According to r2SCAN on HSE06 geometries, a Ti(Al)-Sc(Al) pair in 2H-AlN (charge 0, spin 1/2, about Cs symmetry, nucleus: Al with 4 N at 1.87 to 1.90 Å, 3.16 Å from the atom with the most spin, mean of 2 alike) has a ²⁷Al quadrupolar coupling constant of 1.72 MHz and a Voronoi atomic spin population ρ of 0.004 electrons. At the hybrid DFT (HSE06) level, Cr on Al's site in α-Al2O3 in R-3c (charge +1, spin 1, about C1 symmetry, nucleus: Al with 6 O at 1.83 to 2.02 Å, 2.83 Å from the atom with the most spin) (remark: the sign means little, as η is near 1) shows a ²⁷Al quadrupolar coupling constant of -2.31 MHz and an EFG asymmetry (Vxx − Vyy)/Vzz of 0.95.